Calculated properties

PET-MAD-S 1.6 (machine-learned potential) predicts that Ga2AuLa (R-3m) has a mean atomic volume of 22 Å^3/atom.
PBEsol predicts that Sr6AsN (C2/m) has a mean atomic volume of 38 Å^3/atom.
PBEsol gives RbCl2F (P4/mmm) (under uniaxial strain of +0.5% in the [100] direction) a mean atomic volume of 27 Å^3/atom.
PBEsol predicts that Sn2V5Nb (P-4m2) has a mean atomic volume of 15 Å^3/atom.